At the a mean-field microkinetic model on optB88-vdW//rev-vdW-DF2 (worse than guessing on published processes) level, Rh-on-Rh(111) thermal ALD with a cyclopentadienyl(butadiene)rhodium dose ahead of each H<sub>2</sub>O<sub>2</sub> dose (doses: 10 Pa for 2 s then 100 Pa for 10 s, with 5 s purges) (remark: this model missed its lab check; depends on steps whose barriers are unknown; the precursor already loosens a ligand as it lands; the model has no sink for the precursor's carbon, so any that stays limits growth; no sign that the precursor is stable) shows a highest temperature of the ALD window (scanned from 50 to 400 °C) of 400 °C.